Simulation summary

* NbFe2 in Fd-3m, lattice parameters set to LuFe2 values: PBEsol mean distance to the nearest neighbour 2.621 Å, mean distance from the Nb site to its 16 nearest neighbours 2.938 Å
* CsPdBr3 in P63/mmc, lattice parameters set to CsNiBr3 values: r2SCAN mean distance to the nearest neighbour 2.888 Å, mean distance from the Pd site to its 6 nearest neighbours 2.663 Å
* Sb4Se3 in R-3m, +3% biaxial strain in the (0001) plane, other dimensions held: rev-vdW-DF2 mean distance to the nearest neighbour 2.924 Å, shortest distance from Sb to its first shell of neighbours 2.883 Å, longest distance from Sb to its first shell of neighbours 3.059 Å
* Ru2IrCo3Ni2 in Pmmm, ε_biax = +1.5% in the (001) plane, all other strains zero: PBEsol mean distance to the nearest neighbour 2.537 Å, shortest distance from Ni to its first shell of neighbours 2.516 Å, longest distance from Ni to its first shell of neighbours 2.601 Å
* VPd6Au2 in C2/m, +4.5% shear strain between [001] and [010]: r2SCAN mean distance to the nearest neighbour 2.733 Å, shortest distance from V to its first shell of neighbours 2.716 Å, longest distance from V to its first shell of neighbours 2.843 Å
* CoPdB2 in Pmc21, lattice parameters set to CoNiB2 values: PBEsol mean distance to the nearest neighbour 1.885 Å, mean distance from the Pd site to its 7 nearest neighbours 2.141 Å
* IrAsTe in Pca21, ε = -2.25% along [010], all other strain components zero: HSE06 mean distance to the nearest neighbour 2.501 Å, shortest distance from Te to its first shell of neighbours 2.580 Å, longest distance from Te to its first shell of neighbours 2.625 Å
* Ca3W2N6 in I4/mmm, ε_biax = +2% in the (001) plane, all other strains zero: r2SCAN mean distance to the nearest neighbour 2.071 Å, shortest distance from W to its first shell of neighbours 1.805 Å, longest distance from W to its first shell of neighbours 2.022 Å
* MgCdHfO4 in Imma, lattice parameters set to MgZnHfO4 values: r2SCAN mean distance to the nearest neighbour 2.039 Å, mean distance from the Cd site to its 4 nearest neighbours 2.104 Å
* TeAs2 in P-3m1, ε = +1.5% along [1-100], all other strain components zero: r2SCAN+D3(BJ) mean distance to the nearest neighbour 2.718 Å, shortest distance from As to its first shell of neighbours 2.581 Å, longest distance from As to its first shell of neighbours 2.970 Å
* WCrSi4C6 in P3m1, ε_biax = +2.4% in the (0001) plane, all other strains zero: PBEsol mean distance to the nearest neighbour 1.934 Å, shortest distance from Si to its first shell of neighbours 1.910 Å, longest distance from Si to its first shell of neighbours 1.956 Å
* V4Rh4As3P in Pm, lattice parameters set to Nb4Rh4As3P values: r2SCAN mean distance to the nearest neighbour 2.470 Å, mean distance from the V site to its first shell of neighbours 2.903 Å